Calculated properties

crystal, system, theory, remark, result
Au_3/hydroxylated α-Al2O3(0001) with 15.3 μ-OH per nm², before reaction with the surface, rev-vdW-DF2, the same calculation in r2SCAN+rVV10 missed its lab check; may include a change of the surface itself; the flat form isn't level, energy of the heaped or upright form less the flat-lying form -0.51 eV
Ti-for-Si substitution at the (110) twin boundary of MnP-structure NiSi, solute coverage 2.94 atoms/nm², PBEsol + Landauer transport, the same calculation in r2SCAN missed its lab check on pure metals' clean boundaries; may not be converged, change in specific resistance relative to the clean grain boundary 0.51 fΩ m²; area-normalized resistance 1.65 fΩ m²; average reflection probability R 50.5 %; G/A (Landauer) 0.3054 ×10¹⁵ S/m²
interstitial H in amorphous In-Ga-Zn oxide (In:Ga:Zn = 3:2:1), 174-atom sample no. 6, r2SCAN meta-GGA, a learned potential made the glass; not checked against measurements; the RPA puts such levels lower in energy, E_CBM − ε(+1/-1) for the lowest-energy site at each q (hydride only at q = -1) -1.10 eV
"O-precovered Ru(0001) (0.25 ML, hcp sites, 2×2)", "Br atom (bonded to 3 Ru of the surface; one of 2 alike) of reacted Br2 (split into 2 × Br (on Ru)), surface coverage 0.99 nm⁻²", RPBE ΔSCF on r2SCAN+rVV10 geometries, other products may be lower, "Br 3d5/2 binding energy (referenced to the Fermi level, calibrated to one measured line) 69.02 eV"